Computed values

r²SCAN+rVV10 run on periodic (110) heterostructure of alternating BaTiO3 and CaTiO3 perovskite layers, 1/1 superlattice, fully relaxed, space group Amm2 (remark: not checked against measurements; functionals give different forms of the perovskite cell) finished: effective coordination number of Ca = 7.7, largest displacement of Ca from its ideal site = 0.64 Å, mean bond length of Ti = 1.905 Å, shortest bond of Ti = 1.792 Å, effective coordination number of Ti = 4.8, largest displacement of Ti from its ideal site = 0.33 Å
r²SCAN+rVV10 run on perovskite-type CaTiO3 in which lead replaces 6 of the calcium atoms in 8 formula units, one quasi-random cell, stress-free, space group Pmm2 (remark: not checked against measurements; functionals give different forms of the perovskite cell) finished: effective coordination number of Ca = 7.8, largest displacement of Ca from its ideal site = 0.65 Å, mean bond length of Ti = 1.899 Å, shortest bond of Ti = 1.757 Å, effective coordination number of Ti = 4.7, largest displacement of Ti from its ideal site = 0.42 Å